First-principles data

r2SCAN meta-GGA gives rhombohedral Sc$_3$BiN (R$\bar{3}$m, rhombohedral) a crystal density of 6.575 g/cm^3, a nearest-neighbor distance averaged over all atoms of 2.430 Å and an avg. distance from N to its 6 NNs of 2.244 Å.